First-principles data

HfNb (Cmmm) | DFT-PBE | volumetric mass density 11.30 g cm⁻³ | ⟨d_NN⟩ 2.948 Å | a 3.407 Å | cell length b 4.865 Å | c 4.813 Å | shortest interatomic distance involving Nb 2.948 Å
TiVO3 (R3c) | SevenNet-l3i5 (machine-learned potential) (remark: not the ground state) | volume per atom 11 A^3/atom
In2GaAlO6 (Cm), (100)-plane biaxial strain: -3.6% | DFT-PBEsol (remark: doubtful) | harmonic mean of the directional hole effective masses 1.540 m0
KSnO3 (P4mm), +3.6% shear strain between [100] and [001] | PET-MAD-S 1.6 (machine-learned potential) | strain energy per atom 1.687 meV per atom | σ_shear 0.925 GPa
SnMgGe2N4 (Cm) | DFT-PBEsol (remark: doubtful: the k-points may have missed a band edge, or a crossing of bands) | electron band mass 0.57 m0
cubic barium dichloride (Fm-3m) | DFT-PBE | theoretical band gap 5.5 eV
titanium orthosilicate (Pmma) | rigid-ion Morse (force field) | volume per atom 20 A^3/atom
Ga3Se2S, sheet, -1.5% biaxial strain in its plane | PET-OMat-S+D3(BJ) (machine-learned potential) | strain energy per atom 4.187 meV per atom | average in-plane stress (tensile positive) -1.545 N/m
HfZrWC (P-6m2) | DFT (r2SCAN) | theoretical band gap 0.0 eV
TaW4CN4 (P-6m2), +3% biaxial strain in the (0001) plane | DFT-PBE | volume per atom 11 A^3/atom
gallium orthoniobate (P-4m2) | DFT-PBE (remark: doubtful) | electron band mass 0.73 m0
Sr2FeOsO6 (P4/mmm) | DFT-PBE | electronic DOS in a window of about ±0.2 eV centered on the Fermi energy 0.437 states/eV per atom | degree of spin polarisation around E_F 22.91 % | max. atomic spin moment m_s 3.515 Bohr magnetons